{"formula": "amorphous hydrogenated silicon carbide (a-SiC:H) containing 42 at.% hydrogen (Si40C44H60 model)", "case": "one CH4 molecule, at one cell's bottleneck, in a ring of 10 Si and 10 C atoms, centred 1.29 Å from the nearest atom of the undisturbed glass, closest contact H to H 1.69 Å, at the transition state", "xc": "r²SCAN+rVV10", "remark": "the glass is a bond-switching model", "QTAIM charge of the molecule [e]": -0.02, "greatest distance between bonded atoms of the molecule [angstrom]": 1.090, "largest single-atom displacement of the glass network [angstrom]": 1.49, "distortion energy of the glass matrix [eV]": 1.27}
{"formula": "amorphous InGaZnO4 of low density (5.53 g/cm³)", "case": "O vacancy holding one H (charge 0; as H on metal; the missing O was bonded to 3 In and 1 Zn; nearest metals In at 1.8 Å, Zn at 2.2 Å, In at 2.5 Å, In at 2.7 Å and In at 2.8 Å)", "xc": "HSE06 on r²SCAN geometries", "remark": "not checked against measurements; a learned potential made the glass; it may ionize in a larger cell; this form is never the stable one in HSE06", "standard deviation of the full EPR spectrum due to In, Ga and H hyperfine splittings [mT]": 282.9, "overall ESR hyperfine broadening from In, Ga and H nuclei (standard deviation σ, single dominant nucleus excluded) [mT]": 15.9, "spin participation number divided by the number of atoms in the cell (N ≈ 170)": 0.040}
{"formula": "an N dangling bond (backed by two Si) with added H near the interface of Si3N4 on Si(001)", "case": "0.7 Å into the Si from interface 1", "xc": "TASK", "remark": "one site in one model; shallow levels aren't counted; a lower structure may be missing", "thermodynamically stable charge state across the entire band gap of Si [e]": 0.00}
{"formula": "wurtzite AlN", "sg": "P63mc", "case": "Sb on Al's site, charge +2, no free-carrier scattering, 1e20 defects/cm³", "xc": "PBEsol (partly with r²SCAN force constants) + T-matrix and Boltzmann transport", "remark": "the same calculation in r2SCAN missed its lab check on dopants that give free carriers; the defect's scattering is probably a little low", "mean defect-induced phonon scattering rate at 2 THz [ns⁻¹]": 3.0, "mean defect-induced phonon scattering rate at 3 THz [ns⁻¹]": 35, "mean defect-induced phonon scattering rate at 4 THz [ns⁻¹]": 320, "mean defect-induced phonon scattering rate at 6 THz [ns⁻¹]": 100, "mean defect-induced phonon scattering rate at 8 THz [ns⁻¹]": 99, "mean defect-induced phonon scattering rate at 12 THz [ns⁻¹]": 87}
{"formula": "isolated slab of 6 cation layers cut parallel to the (001) plane of β-Ga2O3 (space group C2/m)", "case": "orientation referred to a 12.2 Å × 3.0 Å × 5.8 Å cell, 2×1 periodic cell, after adsorption of 2 HCl per 37 Å² on each face", "xc": "r²SCAN+rVV10", "remark": "not checked against measurements", "percentage change from bulk in the separation of cation layers 1 and 2 (labelled from the surface inwards, mean of upper and lower faces) [%]": -0.2, "percentage change from bulk in the separation of cation layers 2 and 3 (labelled from the surface inwards, mean of upper and lower faces) [%]": -0.1, "percentage change from bulk in the separation of cation layers 3 and 4 (labelled from the surface inwards, mean of upper and lower faces) [%]": 0.0}
{"formula": "bare W(110)", "case": "N,N-dimethylaniline adsorbed, 1.13 nm² cell", "xc": "r²SCAN+rVV10", "d_min(C_molecule–W_surface) [angstrom]": 2.19, "d_min(N_molecule–W_surface) [angstrom]": 2.33, "maximum adsorption-induced N–C bond stretching in the molecule [%]": 6, "net Bader charge of the adsorbed molecule [e]": -1.16}
{"formula": "amorphous Ga-Zn oxide (Ga:Zn = 1:2)", "case": "O atom (bonded to 4 Zn at 2.01 to 2.04 Å), defect-free, quenched sample 1", "xc": "LAK on r²SCAN geometries", "remark": "such values missed their lab check; a learned potential made the glass", "oxygen-17 quadrupolar coupling C_Q [MHz]": 3.27}
{"formula": "Si3N4", "case": "recoiling N atom, β-Si3N4 structure, on a threefold axis, bonded to 3 Si, 182-atom cell at 0 K, kicked along [0.03 -0.27 0.24 1], 41° from pointing at a bonded neighbour, on a line that passes 0.9 Å from the N atom 2.7 Å ahead", "xc": "r²SCAN molecular dynamics", "remark": "not checked against measurements", "total formation energy of the relaxed defects left by a recoil of 17.2 eV [eV]": 8.59}
{"formula": "silicon (100) surface, 2×1 dimer reconstruction, with one hydrogen atom on each dimer atom", "case": "reaction Si-H* + BCl3 → Si-Cl* + BHCl2, 1.18 nm² supercell", "xc": "ωB97M-V//r²SCAN+rVV10", "remark": "r2SCAN+rVV10 missed its lab check on barriers", "reaction barrier from the adsorbed state [eV]": 0.68, "transition-state level, with the zero of energy at the separated reactants [eV]": 0.36}
{"formula": "surface reaction CHC(C)O_ads → CCO_ads + CH_ads over Ir(211)", "xc": "rev-vdW-DF2", "remark": "this method missed its lab check", "E_TS − E_IS, with the adsorbed reactant as initial state [eV]": 0.92}
{"formula": "CH3CHCH2* dissociation to CH3CHCH* + H* on the CoSi(100) surface exposing both Co and Si", "xc": "harmonic transition-state theory on optB88-vdW//rev-vdW-DF2", "remark": "the same calculation in rev-vdW-DF2 missed its lab check on barriers", "log10(k_1/s⁻¹), forward step, T = 200 °C": 2.4, "log10(k_1/s⁻¹), forward step, T = 300 °C": 4.2, "log10(k_1/s⁻¹), forward step, T = 400 °C": 5.4, "base-10 logarithm of the per-site reverse rate constant in s⁻¹ at 300 °C and unit coverages": 4.6, "log10 of the reactive sticking probability at 300 °C": -2.4}
{"formula": "alpha-quartz O2Si", "case": "interstitial Pt (Pt_i), spin-polarized, total moment 0 μB at charge state 0 and 1 μB at charge state -1", "xc": "r²SCAN", "remark": "one charge is never the lowest (negative U); one vibration describes it poorly; from an extrapolated curve; such values missed their lab check", "Huang–Rhys S of the final charge state -1 after a vertical transition at the geometry of charge state 0": 160}
{"formula": "BHOC(CF3)(CHC(CF3)(O))* → BOC(CF3)(CHC(CF3)(O))* + H* on Rh(211)", "xc": "harmonic transition-state theory on optB88-vdW//rev-vdW-DF2", "remark": "the same calculation in rev-vdW-DF2 missed its lab check on barriers", "log10(k_1/s⁻¹), forward step, T = 200 °C": 12.0, "log10(k_1/s⁻¹), forward step, T = 300 °C": 12.2, "log10(k_1/s⁻¹), forward step, T = 400 °C": 12.3, "base-10 logarithm of the per-site reverse rate constant in s⁻¹ at 300 °C and unit coverages": 5.9}
{"formula": "splitting of SiH3CH3* into CH3* + SiH3* on the mixed nickel/silicon-terminated NiSi(111) surface", "xc": "r²SCAN+rVV10//rev-vdW-DF2", "remark": "the same calculation in rev-vdW-DF2 missed its lab check", "E_TS − E_IS, with the adsorbed reactant as initial state [eV]": 1.28, "transition-state energy referenced to the vapor-phase reactant [eV]": 0.86}
{"formula": "Ta36Si14N50, amorphous phase", "case": "NM calculation, pair cutoffs r_i + r_j + 0.45 Å from covalent radii", "xc": "r²SCAN", "remark": "a learned potential made the glass", "partial coordination number of Si around N": 0.67, "partial coordination number of Ta around N": 3.42, "partial coordination number of N around Si": 2.35, "Si-Si partial coordination number": 0.38, "partial coordination number of Ta around Si": 4.31, "partial coordination number of N around Ta": 4.79}
{"formula": "gaseous WCl5(SMe2)", "case": "name: pentachloro(dimethyl sulfide)tungsten", "xc": "binary-encounter-Bethe (BEB) theory on Hartree-Fock orbitals with an ωB97M-V threshold", "remark": "not checked against measurements; its ionization threshold is unsure; Hartree-Fock's electronic state may differ from DFT's", "total cross section for ionization by electron impact at 70 eV [Å²]": 27.8, "total cross section for ionization by electron impact at 100 eV [Å²]": 26.9, "total cross section for ionization by electron impact at 200 eV [Å²]": 21.0, "total cross section for ionization by electron impact at 500 eV [Å²]": 12.2, "total cross section for ionization by electron impact at 1000 eV [Å²]": 7.34}